Calculated properties

## H-Si(111) surface with each top Si atom singly terminated, etch step (*Si)3SiH + OH(g) → (*Si)3Si• + H2O(g) (OH• taking H), 1.15 nm² surface cell
r2SCAN+rVV10 results
remark: its k-points omit Γ, so the gap may be too wide
highest occupied level of the slab (before the step, relative to vacuum): -5.05 eV
lowest unoccupied level of the slab (before the step, relative to vacuum): -3.62 eV
highest occupied level of the slab (after the step, with any gaseous product gone, relative to vacuum): -5.06 eV
lowest unoccupied level of the slab (after the step, with any gaseous product gone, relative to vacuum): -3.96 eV

## β-phase Si3N4(0001) at coverages of 6.0 NH2 nm⁻² and 6.0 NH nm⁻², reaction N-H* + SiHMe3 → N-SiMe3* + H2 (first ligand exchange), 1.50 nm² supercell
r2SCAN+rVV10 results
highest occupied level of the slab (before the step, relative to vacuum): -4.24 eV
lowest unoccupied level of the slab (before the step, relative to vacuum): -0.54 eV
change in the cell's outward dipole (at the transition state, from the surface before the step): -0.51 e Å

## clean AlN(0001)-(2×2) surface with Al adatoms, reaction AsH3(g) → AsH2* + H* (dissociative adsorption; AsH2 goes to the Al rest atom and H to the Al adatom) at an adatom and the nearest rest atom (bare Al and bare Al), 1.00 nm² supercell
r2SCAN+rVV10 results
remark: its k-points omit Γ, so the gap may be too wide
highest occupied level of the slab (before the step, relative to vacuum): -4.51 eV
lowest unoccupied level of the slab (before the step, relative to vacuum): -3.00 eV

## α-quartz SiO2(10-10) with 7.6 vicinal silanols per nm², etch step (*O)3SiF + HF(g) → (*O)2SiF2 + *OH (HF breaking the Si-O back bond), 1.31 nm² cell
r2SCAN+rVV10 results
highest occupied level of the slab (before the step, relative to vacuum): -8.35 eV
lowest unoccupied level of the slab (before the step, relative to vacuum): -2.05 eV
change in the cell's outward dipole (at the transition state, from the surface before the step): -0.14 e Å